DFT results

Calculations on a neutral Zn vacancy in RbK6Li5Ba5Zn6GeF36 in Cm (Zn-rich) with r²SCAN yield a formation energy of 0.32 eV.
With r²SCAN, we obtain for Co3Mo3NiSi4Zr in P1 a net magnetic moment of 0.00 μB/atom.